r2SCAN+D3(BJ) predicts that monoclinic GaAl4P2N3 in C2, no. 5 (remark: doubtful: it includes the strain energy of another functional's geometry) has an alloy formation enthalpy from the I-4 parent compounds GaAl4P5 and GaAl4N5 of 182.8 meV/atom.